{"compound": "PtC2O4N3H8Cl2", "space_group": "P-1, No. 2", "method": "r2SCAN+rVV10", "ρ [g/cm^3]": 3.01, "signed distance to the hull of all other phases (positive above) [meV per atom]": 269, "cohesive energy Ec [eV/atom]": 4.00}
{"compound": "HgCd2S3", "space_group": "Cc", "system": "Ag on Cd's site", "method": "the study of a defect (r2SCAN+rVV10, along one configuration coordinate)", "defect emission linewidth (FWHM) at T = 300 K [eV]": 0.23}
{"compound": "SnZr4C2", "space_group": "Cmcm, No. 63", "method": "r2SCAN", "elastic shear modulus [GPa]": 92, "Young's modulus E [GPa]": 231}
{"compound": "pyrite-type MgF2", "system": "magnesium-site lithium (LiMg)", "method": "r2SCAN, against HSE06's band edges", "depth of the defect's deepest level from the nearer band edge [eV]": 2.85, "energy of the defect's acceptor level (E_VBM = 0) [eV]": 2.85, "classical capture barrier height in the configuration coordinate diagram [eV]": 0.73, "acceptor PL peak energy [eV]": 3.15}
{"compound": "scheelite-type WBaO4", "space_group": "I41/a, No. 88", "lab value": "density = 6.4 g/cm³ (tetragonal)", "method": "B3LYP", "theoretical Eg^dir [eV]": 6.65, "ρ [g/cm^3]": 6.08, "signed distance to the hull of all other phases (positive above) [meV per atom]": -156}
{"compound": "Mn2La2Si2C", "space_group": "C2/m, No. 12", "method": "r2SCAN", "cell volume per atom [Å3/atom]": 19.0}
{"compound": "Al4SiC4", "space_group": "Pnma, No. 62", "method": "r2SCAN", "electron effective mass for density of states calculations [mₑ]": 0.66, "hole density-of-states effective mass [mₑ]": 2.84, "minimum interband spacing to the next-higher band over near-edge electron states [eV]": 0.00, "smallest principal value of the conduction-band effective mass tensor [mₑ]": 0.26, "maximum directional electron effective mass [mₑ]": 0.55, "splitting between the spin-up and spin-down conduction band minima [eV]": 0.00}
{"compound": "Ga7AlO12", "space_group": "P-1", "system": "start: HSE06", "method": "GW (G0W0 from HSE06)", "theoretical Eg [eV]": 5.68}
{"compound": "InSmS3", "space_group": "Pmc21, No. 26", "method": "r2SCAN", "remark": "4f moments left out", "magnetic moment [μB/atom]": 0.00}
{"compound": "Al4GdLa", "space_group": "F-43m, No. 216", "method": "r2SCAN", "largest site-resolved magnetic moment [Bohr magnetons]": 7.33, "magnetization [T]": 0.70, "magnitude of the spin polarization at the Fermi level [%]": 32, "E(lowest non-FM order) − E(FM) [meV per magnetic atom]": 18}
{"compound": "GeSeS", "space_group": "P21/c", "method": "a fit to the RPA's screening (on r2SCAN's bands)", "inverse range of the dielectric screening [Å⁻¹]": 1.20}
{"compound": "chalcopyrite CdSiAs2", "lab value": "band gap = 1.6 eV (chalcopyrite, 298 K)", "method": "DD-RSH-CAM with spin-orbit coupling", "theoretical Eg [eV]": 1.55}